Computed values

B2GP-PLYP-D3(BJ)//ωB97X-D3(BJ) predicts that the gas-phase dissociative ionization e⁻ + RuMe(CO)2 → Ru(CO)2⁺ + CH3 + 2 e⁻ (remark: not checked against measurements) has a thermochemical threshold energy at 0 K of 9.79 eV.

HSE06 on r2SCAN geometries predicts that an O atom (bonded to 3 In and 1 Ga at 1.84 to 2.55 Å) in amorphous InGaZnO4 (cooled at 3 K/ps) (defect-free, quenched sample 7) (remark: such values missed their lab check; a learned potential made the glass) has a quadrupole coupling C_Q of ¹⁷O of 3.77 MHz.

transition-state theory on optB88-vdW//r2SCAN+rVV10 predicts that ZrCl4 adsorbed on a full inhibitor layer of butanethiol (bound by BuSH → C4H9* + S* + ½ H2; 2.7 per nm²) on clean tungsten (110) surface (1.48 nm² cell, gas at 10 Pa) (remark: not checked against measurements; with estimated vibrations) has a log10 of the equilibrium fractional coverage by the intact molecule, ignoring reactions (250 °C) of -2.8.

PBE0-D3(BJ)//ωB97X-D3(BJ) gives the gas-phase dissociative electron attachment e⁻ + Si(OMe)3(StBu) → Si(OMe)2(StBu)⁻ + OCH3 (remark: not checked against measurements) a thermochemical threshold energy at 0 K of 3.23 eV.